Computed values

compound, space group, system, method, remark, result
Al vacancy near the Si3N4/polar-Al0.25Ga0.75N interfaces, -, "5.8 Å into the Al0.25Ga0.75N from interface 1, the metal face, (0001), of Al0.25Ga0.75N against Si3N4, at a site bonded to 4 N", TASK, one site in one model; a metastable level in HSE06; a broken-symmetry spin state; the same calculation in HSE06 missed its lab check, "E(+1/0) − EV, with EV of Al0.25Ga0.75N 0.24 eV"
the reaction Cu(CF2C(O)CHC(CF3)O)(cod)* → Cu(CF2C(O)CHC(CF3)O)* + cod* on Al/Cu-terminated η2-CuAl(001) (axes b < c < a), -, "cod: 1,5-cyclooctadiene", optB88-vdW//rev-vdW-DF2, this method puts whole depositions too far uphill, reaction energy for separately adsorbed reactants and products -0.35 eV
baddeleyite-type hafnium(IV) oxide, -, "defect pair of a Li interstitial defect and a Ti-on-Hf substitution, net spin 1 μB at charge +2 and 0 μB at charge +1", HISS, the same atoms are lower as another defect; such values missed their lab check, emission bandwidth at 0 K for electron capture by a center of charge +2 0.57 eV
wurtzite beryllium monoxide, -, "defect pair of a H interstitial defect and a missing O atom, charge -3, C1 symmetry, local vibrational mode: the 3rd highest of 3, a bend or wag of H across its bonds to Be and Be", r²SCAN, -, fraction of the mode's kinetic energy localized on the defect's H atom 0.93; angle of the mode eigenvector to the crystallographic c axis at the defect's hydrogen atom 28 deg
a single Cu adatom on Pt(100), -, -, r²SCAN+rVV10, this method missed its lab check on metal adatoms, "adatom adsorption energy E_ads (gas-phase atom as zero, negative if bound) -4.404 eV"
InGaZnO4 glass, -, "reaction In-O + HF → In-F + H-O of one molecule with one In-O bond, at one 2.26 Å bond picked as typical, with the attacked In bonded to 6 O, and the leaving O to 2 Zn and 2 In at angles of 90°, 99° and 132° to the bond, in the product", r²SCAN+rVV10, a learned potential made the glass; other bonds change too; the molecule falls apart with no barrier, Bader charge on In at the site of attack 1.96 e; Bader charge on the leaving O atom -1.29 e; net Bader charge on the reacting molecule's F -0.79 e; atoms-in-molecules (AIM) net charge of the transferred hydrogen 0.63 e
wurtzite ZnO, P63mc, "S on O's site next to S on O's site, charge +1, spin 1/2, about Cs symmetry, nucleus: Zn with 3 O at 1.93 to 1.94 Å and 1 S at 2.34 Å, 2.34 Å from the atom with the most spin, mean of 2 alike", r²SCAN on HSE06 geometries, this charge is never the stable one, ⁶⁷Zn quadrupolar coupling constant CQ 25.7 MHz; atomic spin population (Voronoi partitioning) 0.036 electrons
the gas-phase protolysis Hf(OH)I3 + H2O → Hf(OH)2I2 + HI, -, -, CCSD(T)//ωB97X-D3(BJ), the same calculation in ωB97M-V missed its lab check on transition metals' reaction enthalpies, heat of reaction ΔH at 298 K 5.8 kJ mol⁻¹
amorphous Zn2SiO4, -, "reaction Si-O + NH3 → Si-NH2 + H-O of one molecule with one Si-O bond, at one 1.65 Å bond picked for a low product, with the attacked Si bonded to 4 O, and the leaving O to 1 Si and 2 Zn at angles of 119° and 123° to the bond, with the molecule beside it, before it reacts", r²SCAN+rVV10, a learned potential made the glass; other bonds change too, Bader charge on Si at the site of attack 3.22 e; Bader charge on the leaving O atom -1.50 e; net Bader charge on the reacting molecule's N -1.31 e; atoms-in-molecules (AIM) net charge of the transferred hydrogen 0.50 e
SiO2/Si3N4 stack, -, N atom (bonded to 1 H at 1.01 Å and 2 Si at 1.70 to 1.74 Å; 5.1 Å from the defect's centre; 2.9 Å into the amorphous Si3N4 from the other interface) at an N vacancy (charge -3; 5.8 Å into the amorphous Si3N4 from the interface) in a stack, HSE06 ΔSCF, atoms' shifts narrowly missed their lab check; one small model of the interface; atoms move off their sites; a lower structure may be missing, "EB(N 1s, with defect) − EB(N 1s, same atom without defect) -0.65 eV"
bare Ir(111), -, "ordered monolayer of the phosphonic acid C11H26NO3P (R-PO(OH)2 → RPO3H* + ½ H2, R = 11-aminoundecyl), 3.93 molecules per nm², 1 per cell", rev-vdW-DF2, this kind of calculation missed its lab check; such tilts were far too large, cant angle of the chains from the surface normal 47 deg
amorphous 1:2:1 indium-gallium-zinc oxide, -, "Ga atom (with a share of the trapped electrons; neighbours O at 1.89, 1.92 and 1.95 Å; nearest metal Ga at 2.46 Å; 4.03 Å from the defect) at interstitial H (charge -1; as a hydroxyl; nearest metals In at 2.7 Å, In at 2.9 Å, Ga at 3.1 Å, Ga at 3.2 Å and In at 3.2 Å)", LAK on r²SCAN geometries, "such values missed their lab check; a learned potential made the glass; metals trap two of the electrons, and in HSE06 such forms are almost never as stable as charge +1; includes a lasting rearrangement of the glass", ⁷¹Ga NMR quadrupolar coupling parameter C_Q -27.8 MHz; quadrupolar asymmetry parameter ηQ 0.63
low quartz (silicon(IV) oxide), -, "defect pair of a H interstitial defect and an Al-on-Si substitution, net spin 1 μB at charge +1 and 0 μB at charge 0", HSE06, -, mass-weighted displacement ΔQ between charge states +1 and 0 2.43 amu^½ Å; maximum atomic displacement between charge states +1 and 0 0.25 Å
non-crystalline In-Ga oxide of metal composition In:Ga = 1:1, -, "O atom (neighbours Ga at 1.83 Å (which has 5 O), Ga at 1.88 Å (5 O), Ga at 1.99 Å (6 O); 2.65 Å from the defect) at interstitial H (charge -1; as H on metal; nearest metals Ga at 1.5 Å, In at 2.3 Å, Ga at 3.2 Å, In at 3.3 Å and Ga at 3.3 Å)", r²SCAN, "not checked against measurements; a learned potential made the glass; usually not the lowest form at this charge; without the cell's charged background, about 0.2 eV higher per unit of positive charge; with the core hole its sign may differ", "initial-state ΔBE(O 1s) vs. the O mean in the defect-free film 0.05 eV; ΔEB(O 1s, initial state) with respect to the same site in the defect-free cell -0.67 eV"
AlCpCl2 adsorbed on Al-terminated D023-ZrAl3(110), -, -, detailed balance with unit sticking on RPBE//rev-vdW-DF2, the same calculation in rev-vdW-DF2 missed its lab check on binding energies, log10 k_des (s⁻¹) at 200 °C 6.7; log10 k_des (s⁻¹) at 300 °C 8.6; log10 k_des (s⁻¹) at 400 °C 9.9
Co(CO)3(NO)/SiH4 thermal ALD of CoSi2 (Co(CO)3(NO) dosed first) on Si-terminated CoSi2(111), -, "doses: 10 Pa for 2 s then 100 Pa for 10 s, with 5 s purges", a mean-field microkinetic model on optB88-vdW//rev-vdW-DF2 (worse than guessing on published processes), "this model missed its lab check; the model has no sink for the precursor's carbon, so any that stays limits growth; saturation is unsure, as dense layers rebuild the surface; no growth of CoSi2, with solid Si3N4 favoured; that may be false, as this functional puts deposition too far uphill", "net GPC (Si, 200 °C) 0.0075 atoms/nm²; net GPC (Co, 300 °C) 0.00 atoms/nm²; net GPC (Si, 300 °C) 0.00 atoms/nm²"
bare Ti(0001), -, "ordered monolayer of the phosphonic acid C4H11O3P (R-PO(OH)2 → RPO3H* + ½ H2, R = butyl), 3.37 molecules per nm², 1 per cell", rev-vdW-DF2, "not checked against measurements; r2SCAN+rVV10's magnetism here may be an artefact; a packing that reacted further is lower, so the layer may not last; without spin, though the layer may be magnetic", "ΔE_rxn per molecule (vs uncoated surface + gas, negative if favourable) -4.14 eV; ΔE_rxn per unit area (vs uncoated surface + gas, negative if exothermic) -14.0 eV/nm²"
perovskite SrZrO3 with 2 Y for Sr and 1 Sr vacancy in 8 formula units, -, "lowest arrangement found, stress-free, space group Pm, pseudocubic axes a ≤ b ≤ c, single domain at 0 K and fixed strain", LDA, the same calculation in r2SCAN+rVV10 missed its lab check, average total (electronic + ionic) dielectric constant 27.2; static κ along the a axis 29.8; static permittivity in the b direction 26.8; static permittivity εc 25.0
non-crystalline Ga-Zn oxide of metal composition Ga:Zn = 5:1, -, "Ga atom (bonded to 4 O; 3.01 Å from the defect) at an O vacancy holding two H (charge 0; as two H on metals; the missing O was bonded to 3 Ga; nearest metals Ga at 1.7 Å, Ga at 1.9 Å, Ga at 2.1 Å, Zn at 2.9 Å and Ga at 3.0 Å)", r²SCAN, such values missed their lab check; a learned potential made the glass, ⁷¹Ga NMR quadrupolar coupling parameter C_Q 17.2 MHz; quadrupolar asymmetry parameter ηQ 0.22
hexagonal La2O3, P-3m1, "Y on La's site next to interstitial O, charge +2, at a 4-fold site of O, C1 symmetry, local vibrational mode: the 2nd highest of 2", r²SCAN, "its lab check passed, but had no case like this; the structure may be metastable in r2SCAN", change in harmonic vibrational wavenumber when oxygen-18 replaces both oxygen-16 atoms of the defect -25.6 cm^-1
aqueous Sn-O scission with the HF/H3O⁺ pair as the etchant (Sn(OH)-OSnOH cluster for SnO), -, "3 further explicit waters, etchant at 1 mol/L, its parts already together, a path on which the metal first binds the new group", PBE0-D3(BJ)/SMD//B3LYP-D4, "this method missed its lab check; the change with temperature is unreliable; rough, as its top isn't a saddle; the metal has fewer neighbors than in many solids, so may react far more easily than its film; the metal may hold too few waters; ωB97M-V's barriers on metals are below measured ones; forms with a further bridge, which can be much lower, were left out", log10 of the per-bond transition state theory rate in s⁻¹ at 80 °C with 1 M preformed etchant complex 6.8
adjacent substitutional hafnium (on the tungsten site) and oxygen (on the selenium site) in free-standing monolayer 2H-WSe2, -, -, HSE06, "such sites, shapes and spins missed their lab check", nearest-neighbour O–W distance in charge state 0 2.03 Å; Bader charge on O (q = 0) -1.22 e; overall spin moment when the charge is -1 1 Bohr magnetons; nearest-neighbour Hf–O distance in charge state -1 2.07 Å; Bader charge on Hf (q = -1) 1.98 e; nearest-neighbour O–W distance in charge state -1 2.05 Å
perovskite BaZrO3 with 1 Y_Zr and 1 Ta_Zr substitutions in 8 formula units, -, "lowest arrangement found, stress-free, space group P4/m", r²SCAN+rVV10, not checked against measurements, average Ba bond length 2.943 Å; shortest bond distance involving barium 2.764 Å; ECN of Ba 11.4; maximum displacement of barium atoms from their ideal sites 0.02 Å; average Zr bond length 2.102 Å; shortest bond distance involving zirconium 2.040 Å
boron nitride, "F-43m, #216", "Mn-on-B substitution, net spin 2 μB at charge +2 and 1 μB at charge +1", HISS, such values missed their lab check, emission bandwidth at 0 K for electron capture by a center of charge +2 0.54 eV